When aqueous [Ta(C2H4O2)(OH)3(H2O)] (distorted octahedral, singlet, ligand bound by 2 alcohol O; ligand, in any protonation state: ethylene glycol) is calculated with ωB97M-V/SMD//B3LYP-D4 with no outer waters, the lowest Wiberg bond order from Ta to the ligand's alcohol O is 0.75, the highest Wiberg bond order from Ta to the ligand's alcohol O is 0.81, the lowest Wiberg bond order from Ta to hydroxide is 0.84, the highest Wiberg bond order from Ta to hydroxide is 0.91 and the Wiberg bond order from Ta to water is 0.26.